DFT results

[PBE0-D3(BJ) on r2SCAN+rVV10 geometries] amorphous HfSiO4, reaction Hf-O + NH3 → Hf-NH2 + H-O of one molecule with one Hf-O bond, lowest found in a search over such bonds (remark: the same calculation in r2SCAN+rVV10 missed its lab check on reaction energies; a learned potential made the glass; the search is unsure in glasses with a metal; the attacked bond doesn't fully break): reaction energy (from the free gas and the empty glass, negative if favourable) = -1.10 eV
[ωB97M-V//r2SCAN+rVV10] strained Ge(001)-2x1:H (−3.0% in-plane, negative for compression), reaction H* + H* → H2(g) (recombinative desorption; both atoms leave one Ge atom) with both atoms from the first of two neighbouring top atoms that aren't dimerised (GeH-H and GeH-H), slab model with a 2.41 nm² lateral cell (remark: not checked against measurements): reaction energy (to the separated products) = 1.05 eV, reaction energy (to the adsorbed products, before desorption) = 1.19 eV
[rev-vdW-DF2] H atom transfer from adsorbed CH₃CHC to the Al-terminated Al₃Ta(110) surface, leaving CH₂CHC* (remark: not checked against measurements): reaction energy (each species adsorbed separately) = 0.62 eV
[HSE06-D3(BJ)//r2SCAN+rVV10] amorphous Si3N4 with 4.3 NH2 and 4.3 NH per nm², carrying the product of RuO4 → RuO4* (with new covalent bonds), reaction RuO2(μ-O)2* + H2 → RuHO(OH)(μ-O)2*, 1.16 nm² cell (remark: not checked against measurements; its edge-sharing tetrahedra may be unusually reactive; one patch of a glass that a learned potential made; the precursor's own reaction is doubtful; the slab has a lower form): reaction energy (from the separated reactants to the adsorbed products, with the surface annealed) = -0.19 eV
[optB88-vdW//rev-vdW-DF2] the reaction SiI4* → SiI3* + I* on Si-terminated TiSi(210) (axes b < c < a) (remark: not checked against measurements; an adsorbate has partly split): reaction energy (each species adsorbed separately) = -0.32 eV
[r2SCAN+rVV10//rev-vdW-DF2] reaction Zn(C2H5)(acac)* → Zn(acac)* + C2H5* on Ni(111), acac: acetylacetonate (remark: this method puts whole depositions too far uphill): reaction energy (each species adsorbed separately) = -0.09 eV
[optB88-vdW//rev-vdW-DF2] the reaction hfac* + CH3CH2OH* → Hhfac* + CH3CH2O* on Cu(111), Hhfac: hexafluoroacetylacetone (enol), hfac: hexafluoroacetylacetonate (remark: not checked against measurements): reaction energy (each species adsorbed separately) = 0.02 eV
[HSE06-D3(BJ)//r2SCAN+rVV10] (001)-(2×1) surface of Si, clean away from the reaction site, reaction Cl* + H* → HCl(g) (recombinative desorption) at the two atoms of one dimer (Si-Cl and C-H), slab model with a 2.36 nm² lateral cell (remark: not checked against measurements): reaction energy (to the separated products) = 3.19 eV, reaction energy (to the adsorbed products, before desorption) = 2.93 eV, desorption energy of the gaseous product = 0.26 eV
[r2SCAN+rVV10//rev-vdW-DF2] splitting of adsorbed SiI into iodine and silicon adatoms on the IrSi(011) face terminated by its silicon layer (axes chosen so that b < a < c) (remark: not checked against measurements; an adsorbate has partly split): reaction energy (each species adsorbed separately) = -0.24 eV
[HSE06-D3(BJ)//r2SCAN+rVV10] amorphous HfO₂ with 6.7 OH per 100 Å² of surface, reaction C3H7Cl2Si* + H* → C3H8 + Cl2Si* at a full inhibitor layer of trichloro(propyl)silane (bound by Si(nPr)Cl3 + H* → SiC3H7Cl2* + HCl; 2.5 per nm²), 1.19 nm² of surface per supercell (remark: r2SCAN+rVV10 missed its lab check on layers' densities and losses; one patch of a glass that a learned potential made): reaction energy (to the adsorbed products) = 0.18 eV, reaction energy (to the separated products) = 0.65 eV, desorption energy of the gaseous product = 0.46 eV
[optB88-vdW//rev-vdW-DF2] dissociation of adsorbed SiH₃OH into adsorbed SiH₂OH and H on W(110) (remark: not checked against measurements): reaction energy (each species adsorbed separately) = -0.34 eV
[rev-vdW-DF2] dissociation of adsorbed CN into C and N adatoms on Mo(110) with 10.7 preadsorbed O atoms per nm², slab area 1.12 × 10⁻¹⁴ cm² per cell (remark: not checked against measurements; the layer rearranges into a higher form than its reference, and a lower one may exist; the layer has a lower arrangement that the search missed): reaction energy (each species adsorbed separately) = -1.02 eV
[rev-vdW-DF2] the reaction Al(iPr-amd)(CH3)* → Al(iPr-amd)* + CH3* on Al/Ni-terminated NiAl(110), iPr-amd: N,N'-diisopropylacetamidinate (remark: this method puts whole depositions too far uphill): reaction energy (each species adsorbed separately) = 0.39 eV
[rev-vdW-DF2] dissociation of adsorbed CCHCHCCHC(C)O into adsorbed CCHCHCCHCC and O on Rh(211) (remark: not checked against measurements): reaction energy (each species adsorbed separately) = -0.24 eV
[r2SCAN+rVV10] amorphous silicon oxycarbide with 9% C and no H (modelled as Si42C10O64), reaction Si-C + H2O → Si-OH + H-C of one molecule with one Si-C bond, lowest found in a search over such bonds (remark: this method missed its lab check on reaction energies; the glass is a bond-switching model): reaction energy (from the free gas and the empty glass, negative if favourable) = -2.11 eV
[rev-vdW-DF2 on r2SCAN+rVV10 geometries] amorphous InGaZnO₄ network, reaction Zn-O + H2O → Zn-OH + H-O of one molecule with one Zn-O bond, for one 2.05 Å bond chosen for a low-energy transition state, attacked Zn bonded to 4 O, leaving O bonded to 2 Ga and 2 Zn at 99°, 113° and 126° to that bond (remark: the same calculation in r2SCAN+rVV10 missed its lab check on reaction energies; a learned potential made the glass; other bonds change too; the search is unsure in glasses with a metal): reaction energy (from the free gas and the empty glass, negative if favourable) = -0.26 eV
[RPBE//rev-vdW-DF2] fragmentation of surface-bound MoO₂(NH)Cl₂ into surface-bound MoO₂Cl₂ and NH on the (001) face of beta-Mo₂N terminated by molybdenum and nitrogen (remark: this method puts whole depositions too far uphill): reaction energy (each species adsorbed separately) = -1.13 eV
[HSE06-D3(BJ)//r2SCAN+rVV10] H/Si(001)-(2×1), reaction H* + H* → H2(g) (recombinative desorption) at facing atoms of two dimer rows (Ge-H and Ge-H), slab model with a 2.36 nm² lateral cell (remark: not checked against measurements; the path was followed in a higher electronic state): reaction energy (to the adsorbed products, before desorption) = 1.74 eV, desorption energy of the gaseous product = 0.07 eV
[rev-vdW-DF2] the reaction CCHC* → CHC* + C* on Ru(0001) precovered with 3.9 CN per nm², 1.02 nm² cell (remark: not checked against measurements; the layer rearranges into a higher form than its reference, and a lower one may exist): reaction energy (each species adsorbed separately) = 0.23 eV
[RPBE//rev-vdW-DF2] the reaction SiF2N(CH3)2* → N(CH3)2* + SiF2* on Si-terminated hexagonal MoSi2(10-11) (remark: not checked against measurements): reaction energy (each species adsorbed separately) = -0.03 eV
[RPBE//rev-vdW-DF2] bond-breaking step that turns adsorbed HCHO into adsorbed CH₂ plus oxygen adatom on Al/Co-terminated CoAl(110) (remark: not checked against measurements): reaction energy (each species adsorbed separately) = -0.53 eV
[RPBE//rev-vdW-DF2] the reaction CH3C(CH)N* → CH3CCH* + N* on Si-terminated Mo3Si(110) (remark: not checked against measurements): reaction energy (each species adsorbed separately) = 0.74 eV
[optB88-vdW//r2SCAN+rVV10] Si(100)-(2×1), with one H on each dimer atom, reaction Si-H* + SnCl4 → Si-SnCl3* + HCl, 1.18 nm² cell (remark: not checked against measurements): reaction energy (from the separated reactants to the separated products) = -0.46 eV
[rev-vdW-DF2] CCH₂CHC* + O* -> CCHCHC* + OH* on Ir (211) (remark: not checked against measurements): reaction energy (each species adsorbed separately) = 0.01 eV
[ωB97M-V//r2SCAN+rVV10] amorphous SiO₂ with 4.1 OH per 100 Å² of surface, reaction O-H* + Mo(MeCp)(CO)2(NO) → O-Mo(CO)2(NO)* + MeCpH (Mo(MeCp)(CO)2(NO) = dicarbonyl(methylcyclopentadienyl)(nitrosyl)molybdenum), 1.45 nm² of surface per supercell (remark: not checked against measurements; one patch of a glass that a learned potential made; the slab has a lower form): reaction energy (from the separated reactants to the adsorbed products) = -0.40 eV, reaction energy (from the separated reactants to the separated products) = 0.63 eV, desorption energy of the gaseous product = 1.04 eV
[rev-vdW-DF2] scission of surface-bound Al(C₂H₅)Cl into surface-bound AlCl and C₂H₅ on the Al/Sc termination of Al₃Sc(111) (remark: this method puts whole depositions too far uphill): reaction energy (each species adsorbed separately) = 0.33 eV
[rev-vdW-DF2] cleavage of SiF₂N(CH₃)₂* into N(CH₃)₂* and SiF₂* on MnP-type RhSi(011) terminated by Si (axis convention b < a < c) (remark: not checked against measurements): reaction energy (each species adsorbed separately) = 0.43 eV
[rev-vdW-DF2] reaction of adsorbed SiN(CH₃)₂ with adsorbed H to give adsorbed HN(CH₃)₂ and adsorbed Si on the Si-terminated (101̄2) surface of TaSi₂ (remark: not checked against measurements): reaction energy (each species adsorbed separately) = 0.24 eV
[RPBE//rev-vdW-DF2] SiH₂Cl₂_ads → SiH₂Cl_ads + Cl_ads on silicon-terminated tetragonal WSi₂(112) (remark: not checked against measurements): reaction energy (each species adsorbed separately) = -1.24 eV
[optB88-vdW//rev-vdW-DF2] the reaction IrF4* → IrF3* + F* on Al/Ir-terminated IrAl(110) (remark: this method puts whole depositions too far uphill): reaction energy (each species adsorbed separately) = -0.13 eV
[rev-vdW-DF2] dissociation of adsorbed C₂H₄ into adsorbed CH₂CH and H on Pt(111) (remark: not checked against measurements): reaction energy (each species adsorbed separately) = 0.05 eV
[RPBE//rev-vdW-DF2] bond-breaking step that turns adsorbed AlHF into adsorbed AlF plus hydrogen adatom on Al/Rh-terminated RhAl(110) (remark: this method puts whole depositions too far uphill; a bond is so stretched that an adsorbate may be little more than its pieces): reaction energy (each species adsorbed separately) = -0.13 eV